Within r²SCAN+rVV10 with HSE06 band edges, the Nd (0001) (P63/mmc)/RbBr (100) (Fm-3m) contact (remark: this method failed a lab check: a barrier's change between two metals on one substrate; 4f levels left out) is found to have an electron injection barrier of 0.40 eV and a hole injection barrier of 4.96 eV.